| formula | space group | theory | result |
|---|---|---|---|
| O$_{8}$P$_{2}$PbV | C2/m | r²SCAN+U | number of electrons in occupied 6s states per Pb atom 1.9; barycentre of the filled part of the Pb 6s band referenced to the valence band edge E$_{v}$ -5.41 eV; number of electrons in occupied 6p states per Pb atom 0.7; barycentre of the filled part of the Pb 6p band referenced to the valence band edge E$_{v}$ -3.93 eV; number of electrons in occupied 3d states per V atom 2.9; barycentre of the filled part of the V 3d band referenced to the valence band edge E$_{v}$ -3.50 eV |
| Co$_{3}$Ni | Pm$\bar{3}$m | r²SCAN | number of electrons in occupied 3d states per Co atom 7.7; centroid of the occupied Co 3d PDOS (E$_{F}$ = 0) -3.03 eV; number of electrons in occupied 3d states per Ni atom 8.8; centroid of the occupied Ni 3d PDOS (E$_{F}$ = 0) -2.33 eV |
| NbO$_{6}$TaV$_{2}$ | R3 | r²SCAN+U | number of electrons in occupied 5d states per Ta atom 2.5; barycentre of the filled part of the Ta 5d band referenced to the valence band edge E$_{v}$ -6.94 eV; number of electrons in occupied 4d states per Nb atom 3.2; barycentre of the filled part of the Nb 4d band referenced to the valence band edge E$_{v}$ -3.71 eV; number of electrons in occupied 3d states per V atom 3.5; barycentre of the filled part of the V 3d band referenced to the valence band edge E$_{v}$ -2.23 eV |
| AgAu$_{2}$In$_{3}$SrY$_{2}$ | Amm2 | r²SCAN | number of electrons in occupied 4d states per Y atom 2.1; centroid of the occupied Y 4d PDOS (E$_{F}$ = 0) -2.38 eV; number of electrons in occupied 4d states per Ag atom 9.7; centroid of the occupied Ag 4d PDOS (E$_{F}$ = 0) -5.41 eV; number of electrons in occupied 5d states per Au atom 9.6; centroid of the occupied Au 5d PDOS (E$_{F}$ = 0) -4.98 eV |
| ZnAs$_{2}$O$_{4}$ (zinc metaarsenite) | P2$_{1}$/c | r²SCAN+rVV10 | number of electrons in occupied 3d states per Zn atom 9.9; barycentre of the filled part of the Zn 3d band referenced to the valence band edge E$_{v}$ -4.49 eV; number of electrons in occupied 4s states per As atom 1.4; barycentre of the filled part of the As 4s band referenced to the valence band edge E$_{v}$ -6.80 eV; number of electrons in occupied 4p states per As atom 1.7; barycentre of the filled part of the As 4p band referenced to the valence band edge E$_{v}$ -3.77 eV |
| C9H13N5O5 | P21 | r²SCAN+rVV10 | number of electrons in occupied 2p states per N atom 3.5; barycentre of the filled part of the N 2p band referenced to the valence band edge E$_{v}$ -5.02 eV |
| LiO$_{5}$V$_{2}$ | Pmn2$_{1}$ | r²SCAN+U | number of electrons in occupied 3d states per V atom 2.9; barycentre of the filled part of the V 3d band referenced to the valence band edge E$_{v}$ -4.34 eV; number of electrons in occupied 2p states per O atom 4.8; barycentre of the filled part of the O 2p band referenced to the valence band edge E$_{v}$ -4.02 eV |
| Ra2Sc2O5 | Pbam | r²SCAN | number of electrons in occupied 3d states per Sc atom 1.3; barycentre of the filled part of the Sc 3d band referenced to the valence band edge E$_{v}$ -2.13 eV; number of electrons in occupied 2p states per O atom 5.2; barycentre of the filled part of the O 2p band referenced to the valence band edge E$_{v}$ -1.66 eV |
| Mn2Cm3Sb3O14 | R-3m | r²SCAN+U | number of electrons in occupied 3d states per Mn atom 5.1; barycentre of the filled part of the Mn 3d band referenced to the valence band edge E$_{v}$ -2.79 eV; Cm 6d electron count per atom (filled states) 1.1; mean energy of filled Cm 6d states referenced to the top of the valence band -4.22 eV; Cm 5f electron count per atom (filled states) 7.1; mean energy of filled Cm 5f states referenced to the top of the valence band -1.80 eV |
| Al$_{2}$Mg$_{2}$Sr | I4/mmm | r²SCAN | number of electrons in occupied 3p states per Al atom 3.2; centroid of the occupied Al 3p PDOS (E$_{F}$ = 0) -1.58 eV |
| CrO$_{3}$Tl | Pnma | r²SCAN+U | number of electrons in occupied 2p states per O atom 5.0; barycentre of the filled part of the O 2p band referenced to the valence band edge E$_{v}$ -3.21 eV |
| BiGaI$_{6}$K$_{2}$ | R3 | r²SCAN+rVV10 | number of electrons in occupied 3p states per K atom 6.0; barycentre of the filled part of the K 3p band referenced to the valence band edge E$_{v}$ -14.03 eV; number of electrons in occupied 6s states per Bi atom 2.0; barycentre of the filled part of the Bi 6s band referenced to the valence band edge E$_{v}$ -11.21 eV; number of electrons in occupied 6p states per Bi atom 2.3; number of electrons in occupied 4s states per Ga atom 1.9 |
| Mo$_{5}$NbV$_{2}$W | Cmc2$_{1}$ | r²SCAN | number of electrons in occupied 4d states per Mo atom 5.2; centroid of the occupied Mo 4d PDOS (E$_{F}$ = 0) -2.57 eV |
| Ir$_{7}$Sn$_{6}$Y$_{4}$ | Im$\bar{3}$m | r²SCAN | number of electrons in occupied 4d states per Y atom 2.1; centroid of the occupied Y 4d PDOS (E$_{F}$ = 0) -3.01 eV; number of electrons in occupied 5d states per Ir atom 8.1; centroid of the occupied Ir 5d PDOS (E$_{F}$ = 0) -2.60 eV; number of electrons in occupied 5s states per Sn atom 1.3; centroid of the occupied Sn 5s PDOS (E$_{F}$ = 0) -8.22 eV |
| CuNi$_{3}$Sr$_{3}$ | Cmcm | r²SCAN | number of electrons in occupied 3d states per Ni atom 9.1; centroid of the occupied Ni 3d PDOS (E$_{F}$ = 0) -1.38 eV; number of electrons in occupied 3d states per Cu atom 9.8; centroid of the occupied Cu 3d PDOS (E$_{F}$ = 0) -2.78 eV |
| Al$_{3}$Au$_{4}$GeLa$_{2}$ | P$\bar{4}$m2 | r²SCAN | number of electrons in occupied 5d states per La atom 2.2; centroid of the occupied La 5d PDOS (E$_{F}$ = 0) -2.37 eV; number of electrons in occupied 4f states per La atom 0.2; centroid of the occupied La 4f PDOS (E$_{F}$ = 0) -1.97 eV; number of electrons in occupied 5d states per Au atom 9.5; centroid of the occupied Au 5d PDOS (E$_{F}$ = 0) -5.40 eV |
| Bi$_{2}$NpTe$_{6}$Tl$_{3}$ | C2/m | r²SCAN+rVV10 | number of electrons in occupied 6d states per Np atom 2.0; number of electrons in occupied 5f states per Np atom 4.2; barycentre of the filled part of the Np 5f band referenced to the valence band edge E$_{v}$ -0.69 eV; number of electrons in occupied 5s states per Te atom 1.7; barycentre of the filled part of the Te 5s band referenced to the valence band edge E$_{v}$ -10.85 eV; number of electrons in occupied 5p states per Te atom 4.4 |
| MgYZn$_{17}$ | R3m | r²SCAN | number of electrons in occupied 4d states per Y atom 3.2; centroid of the occupied Y 4d PDOS (E$_{F}$ = 0) -2.16 eV; number of electrons in occupied 3d states per Zn atom 10; centroid of the occupied Zn 3d PDOS (E$_{F}$ = 0) -7.92 eV |
| GdI$_{2}$S$_{2}$Sc | Pmm2 | r²SCAN+rVV10 | number of electrons in occupied 5d states per Gd atom 1.8; number of electrons in occupied 4f states per Gd atom 7.1; barycentre of the filled part of the Gd 4f band referenced to the valence band edge E$_{v}$ -4.09 eV; number of electrons in occupied 3d states per Sc atom 1.6; number of electrons in occupied 3p states per S atom 4.7; barycentre of the filled part of the S 3p band referenced to the valence band edge E$_{v}$ -2.11 eV |
| Au$_{3}$Hf$_{2}$Pt | P4mm | r²SCAN | number of electrons in occupied 5d states per Hf atom 3.1; centroid of the occupied Hf 5d PDOS (E$_{F}$ = 0) -3.42 eV; number of electrons in occupied 5d states per Pt atom 9.0; centroid of the occupied Pt 5d PDOS (E$_{F}$ = 0) -3.63 eV; number of electrons in occupied 5d states per Au atom 9.5; centroid of the occupied Au 5d PDOS (E$_{F}$ = 0) -5.55 eV |
| Ag$_{7}$BaPd$_{5}$ | Imm2 | r²SCAN | number of electrons in occupied 5p states per Ba atom 6.0; centroid of the occupied Ba 5p PDOS (E$_{F}$ = 0) -13.40 eV; number of electrons in occupied 4d states per Pd atom 9.5; centroid of the occupied Pd 4d PDOS (E$_{F}$ = 0) -2.28 eV; number of electrons in occupied 4d states per Ag atom 9.9; centroid of the occupied Ag 4d PDOS (E$_{F}$ = 0) -4.55 eV |
| V$_{5}$Zn$_{2}$ | I4/mmm | r²SCAN | number of electrons in occupied 3d states per V atom 4.0; centroid of the occupied V 3d PDOS (E$_{F}$ = 0) -1.68 eV; number of electrons in occupied 3d states per Zn atom 10; centroid of the occupied Zn 3d PDOS (E$_{F}$ = 0) -7.59 eV |
| As$_{2}$K$_{2}$O$_{8}$Sn | P$\bar{3}$ | r²SCAN | number of electrons in occupied 4s states per As atom 0.5; barycentre of the filled part of the As 4s band referenced to the valence band edge E$_{v}$ -8.02 eV; number of electrons in occupied 4p states per As atom 1.2; barycentre of the filled part of the As 4p band referenced to the valence band edge E$_{v}$ -4.12 eV; number of electrons in occupied 2p states per O atom 5.0; barycentre of the filled part of the O 2p band referenced to the valence band edge E$_{v}$ -1.84 eV |
| NbSi$_{2}$Zr | Pmc2$_{1}$ | r²SCAN | number of electrons in occupied 4d states per Zr atom 3.3; centroid of the occupied Zr 4d PDOS (E$_{F}$ = 0) -2.88 eV; number of electrons in occupied 4d states per Nb atom 4.5; centroid of the occupied Nb 4d PDOS (E$_{F}$ = 0) -2.72 eV; number of electrons in occupied 3p states per Si atom 2.8; centroid of the occupied Si 3p PDOS (E$_{F}$ = 0) -4.29 eV |
| EuMnOTe$_{2}$ | C2/m | r²SCAN | number of electrons in occupied 5d states per Eu atom 1.4; centroid of the occupied Eu 5d PDOS (E$_{F}$ = 0) -4.15 eV; number of electrons in occupied 4f states per Eu atom 6.7; centroid of the occupied Eu 4f PDOS (E$_{F}$ = 0) -0.43 eV; number of electrons in occupied 3d states per Mn atom 5.4; centroid of the occupied Mn 3d PDOS (E$_{F}$ = 0) -3.53 eV |
| C$_{11}$H$_{15}$N$_{3}$O$_{6}$ | P$\bar{1}$ | r²SCAN+rVV10 | number of electrons in occupied 2p states per C atom 2.7; barycentre of the filled part of the C 2p band referenced to the valence band edge E$_{v}$ -5.16 eV; number of electrons in occupied 1s states per H atom 0.5; barycentre of the filled part of the H 1s band referenced to the valence band edge E$_{v}$ -6.47 eV; number of electrons in occupied 2p states per O atom 4.7; barycentre of the filled part of the O 2p band referenced to the valence band edge E$_{v}$ -4.01 eV |
| F$_{12}$Ni$_{3}$Rb$_{2}$Rh | R$\bar{3}$m | r²SCAN+U | number of electrons in occupied 2p states per F atom 5.7; centroid of the occupied F 2p PDOS (E$_{F}$ = 0) -3.83 eV |
| Y8CuGe5 | I-4 | r²SCAN | number of electrons in occupied 4d states per Y atom 2.0; centroid of the occupied Y 4d PDOS (E$_{F}$ = 0) -1.96 eV; number of electrons in occupied 3d states per Cu atom 9.7; centroid of the occupied Cu 3d PDOS (E$_{F}$ = 0) -3.16 eV; number of electrons in occupied 4s states per Ge atom 1.4; centroid of the occupied Ge 4s PDOS (E$_{F}$ = 0) -8.21 eV |
| AgPdSr$_{6}$ | P$\bar{3}$1c | r²SCAN | number of electrons in occupied 4d states per Pd atom 9.8; centroid of the occupied Pd 4d PDOS (E$_{F}$ = 0) -3.05 eV; number of electrons in occupied 4d states per Ag atom 9.9; centroid of the occupied Ag 4d PDOS (E$_{F}$ = 0) -5.23 eV |
| CdF$_{6}$Li$_{2}$Ni | R3 | r²SCAN+U | number of electrons in occupied 4d states per Cd atom 9.9; barycentre of the filled part of the Cd 4d band referenced to the valence band edge E$_{v}$ -5.50 eV; number of electrons in occupied 3d states per Ni atom 8.1; barycentre of the filled part of the Ni 3d band referenced to the valence band edge E$_{v}$ -1.40 eV; number of electrons in occupied 2p states per F atom 5.8; barycentre of the filled part of the F 2p band referenced to the valence band edge E$_{v}$ -2.62 eV |
| Cu$_{2}$P$_{3}$Zr$_{2}$ | C2/m | r²SCAN | number of electrons in occupied 4d states per Zr atom 3.1; centroid of the occupied Zr 4d PDOS (E$_{F}$ = 0) -3.29 eV; number of electrons in occupied 3d states per Cu atom 9.7; centroid of the occupied Cu 3d PDOS (E$_{F}$ = 0) -4.02 eV; number of electrons in occupied 3p states per P atom 4.0; centroid of the occupied P 3p PDOS (E$_{F}$ = 0) -4.21 eV |
| GaPd$_{4}$Si | Pnma | r²SCAN | number of electrons in occupied 3p states per Si atom 2.7; centroid of the occupied Si 3p PDOS (E$_{F}$ = 0) -4.56 eV |